bare (0001)-oriented α-Al₂O₃ substrate, reaction H2 → H* + H* (dissociative adsorption), 1.37 nm² cell by transition-state theory on r2SCAN+rVV10 (remark: this method missed its lab check on barriers) -> log10 r (r in s⁻¹ per free site), from the gas phase at 1 Torr and 100 °C -3.7, log10 r (r in s⁻¹ per free site), from the gas phase at 1 Torr and 200 °C -2.2, log10 r (r in s⁻¹ per free site), from the gas phase at 1 Torr and 300 °C -1.2, log10 r (r in s⁻¹ per free site), from the gas phase at 1 Torr and 400 °C -0.5, log10[k(100 °C)/s⁻¹], starting from the adsorbed state 2.3
Cu-Zn compound Cu₅Zn₈ (I-43m, No. 217) by RPBE//rev-vdW-DF2 (remark: not checked against measurements) -> Gibbs free energy of formation at 200 °C (harmonic approximation) -0.093 eV/atom, Gibbs free energy of formation at 300 °C (harmonic approximation) -0.092 eV/atom, Gibbs free energy of formation at 400 °C (harmonic approximation) -0.090 eV/atom
Σ29 (423)[11-2] symmetric tilt grain boundary in rock-salt MgO by PBEsol (remark: not checked against measurements) -> γGB 2.268 J m-2
NH₃* dissociation to NH₂* + H* on C₆H₆/Mo(110) with 1.1 C₆H₆ species/nm², 1.75 nm² cell by harmonic transition-state theory on RPBE//rev-vdW-DF2 (remark: any barrier to entering the layer is left out) -> log10(reaction probability per collision from the gas) at 300 °C, site blocking by the layer ignored -5.7
a-In–Ga–Zn–O with cation ratio In:Ga:Zn = 1:2:1, Ga atom (bonded to 5 O; 2.97 Å from the defect) at interstitial H (charge +1; as a hydroxyl; nearest metals Ga at 2.5 Å, In at 2.7 Å, Zn at 2.7 Å, In at 2.9 Å and Ga at 2.9 Å) by HSE06 on r2SCAN geometries (remark: such values missed their lab check; a learned potential made the glass) -> ⁷¹Ga quadrupole coupling C_Q (eQV_zz/h) -30.8 MHz
clean Ru(0001), surface Ru atom (bonded to 9 Ru, and to Cl and Nb of the adsorbate; 0.1 Å above the adsorbate-free surface's top heavy atom; one of 2 alike) beside intact adsorbed NbCl5, coverage 0.99 per nm² by PBEsol ΔSCF on r2SCAN+rVV10 geometries (remark: its lab check passed, but had no case like this) -> binding energy Eb of the ruthenium 3d5/2 level with respect to the Fermi energy after calibration to one experimental line 279.79 eV, ΔEB(Ru 3d5/2) relative to the substrate line -0.20 eV
Co substituting for Si at the Σ9 (221)[1-10] symmetric tilt grain boundary in fluorite CoSi2, one antisite atom per 1.27 nm² by PBEsol (remark: not checked against measurements; a lower, rearranged form isn't counted) -> Rice-Wang change in cleavage energy per antisite atom, negative when the antisite atom embrittles, with the atom at its minimum-energy site on either fracture surface -0.11 eV
O vacancy filled by one H in amorphous In-Ga-Zn oxide, In:Ga:Zn atomic ratio 2:3:1, 24 sampled sites that can trap electrons, Fermi level at the conduction band minimum by HSE06 (remark: a learned potential made the glass; not checked against measurements) -> site fraction with stable q = +1 100 %
reaction RhCp(CO)2* → RhCp(CO)* + CO* on Rh(111) precovered with 1.3 (Cp) per nm², 1.57 nm² cell by harmonic transition-state theory on rev-vdW-DF2 (remark: this method missed its lab check on clean surfaces' barriers; may be too fast, as any rise to the separated fragments isn't counted) -> log10(reaction probability per collision from the gas) at 300 °C, site blocking by the layer ignored 0.0
gas-phase dissociative electron attachment e⁻ + EtCOOH → C2H5⁻ + HOCO, parent molecule: propionic acid by CCSD(T)//ωB97X-D3(BJ) (remark: not checked against measurements) -> reaction threshold energy from thermochemistry at 0 K 4.24 eV
fcc Ir, vacancy-mediated vanadium diffusion on the iridium sublattice, path: the lowest for long-range travel by RPBE -> migration energy 2.38 eV
the gas-phase dissociative electron attachment e⁻ + InF2(NH2) → InF2 + NH2⁻ by PBE0-D3(BJ)//ωB97X-D3(BJ) (remark: not checked against measurements) -> reaction threshold energy from thermochemistry at 0 K 2.21 eV